Relaxed structures from a DFT study of the reaction (CH3)2NNH2* → CH3N(CH2)NH2* + H* on Ir(111) precovered with 7.8 Cl per nm²

They can include metastable forms and reference structures, such as a clean host or a free molecule. Learned potentials proposed many of the starting structures, and made any amorphous part.

A slab (Cl8Ir96), relaxed in rev-vdW-DF2 with the first 64 atoms held:
104
Lattice="10.9144 0 0 -5.4572 9.4522 0 0 0 30" pbc="T T F"
Ir 1.364 0.788 6
Ir 4.093 0.788 6
Ir 6.822 0.788 6
Ir 9.55 0.788 6
Ir 0 3.151 6
Ir 2.729 3.151 6
Ir 5.457 3.151 6
Ir 8.186 3.151 6
Ir -1.364 5.514 6
Ir 1.364 5.514 6
Ir 4.093 5.514 6
Ir 6.822 5.514 6
Ir -2.729 7.877 6
Ir 0 7.877 6
Ir 2.729 7.877 6
Ir 5.457 7.877 6
Ir 0 0 8.228
Ir 2.729 0 8.228
Ir 5.457 0 8.228
Ir 8.186 0 8.228
Ir -1.364 2.363 8.228
Ir 1.364 2.363 8.228
Ir 4.093 2.363 8.228
Ir 6.822 2.363 8.228
Ir -2.729 4.726 8.228
Ir 0 4.726 8.228
Ir 2.729 4.726 8.228
Ir 5.457 4.726 8.228
Ir -4.093 7.089 8.228
Ir -1.364 7.089 8.228
Ir 1.364 7.089 8.228
Ir 4.093 7.089 8.228
Ir 0 1.575 10.456
Ir 2.729 1.575 10.456
Ir 5.457 1.575 10.456
Ir 8.186 1.575 10.456
Ir -1.364 3.938 10.456
Ir 1.364 3.938 10.456
Ir 4.093 3.938 10.456
Ir 6.822 3.938 10.456
Ir -2.729 6.301 10.456
Ir 0 6.301 10.456
Ir 2.729 6.301 10.456
Ir 5.457 6.301 10.456
Ir -4.093 8.665 10.456
Ir -1.364 8.665 10.456
Ir 1.364 8.665 10.456
Ir 4.093 8.665 10.456
Ir 1.364 0.788 12.684
Ir 4.093 0.788 12.684
Ir 6.822 0.788 12.684
Ir 9.55 0.788 12.684
Ir 0 3.151 12.684
Ir 2.729 3.151 12.684
Ir 5.457 3.151 12.684
Ir 8.186 3.151 12.684
Ir -1.364 5.514 12.684
Ir 1.364 5.514 12.684
Ir 4.093 5.514 12.684
Ir 6.822 5.514 12.684
Ir -2.729 7.877 12.684
Ir 0 7.877 12.684
Ir 2.729 7.877 12.684
Ir 5.457 7.877 12.684
Ir 2.738 0.003 14.923
Ir 8.192 0.018 14.901
Ir 1.371 2.363 14.926
Ir 4.095 2.357 14.859
Ir 6.838 2.376 14.945
Ir -2.722 4.72 14.881
Ir 0.014 4.713 14.896
Ir 2.73 4.741 14.938
Ir 5.456 4.724 14.887
Ir -4.07 7.105 14.943
Ir -1.361 7.103 14.892
Ir 1.357 7.082 14.905
Ir 4.114 7.079 14.906
Ir 5.446 9.445 14.912
Ir 0.023 9.45 14.942
Ir -1.35 2.368 14.965
Ir 2.769 1.588 17.044
Ir -2.712 6.337 17.047
Ir 0.003 1.556 17.109
Ir 5.475 1.578 17.078
Ir -1.349 3.915 17.078
Ir 1.382 3.937 17.146
Ir 4.091 3.931 17.054
Ir 6.813 3.952 17.091
Ir 0.031 6.31 17.061
Ir 2.741 6.279 17.081
Ir 5.468 6.287 17.1
Ir -4.098 8.658 17.113
Ir 1.357 8.674 17.073
Ir 4.109 8.656 17.057
Ir 8.193 1.591 17.159
Ir -1.345 8.666 17.155
Cl 4.21 2.379 19.019
Cl -1.354 5.488 18.955
Cl 2.739 7.827 19.005
Cl 0.784 0.428 19.139
Cl 6.176 5.215 19.156
Cl 8.165 1.744 19.471
Cl 1.441 4.002 19.468
Cl -1.252 8.649 19.476
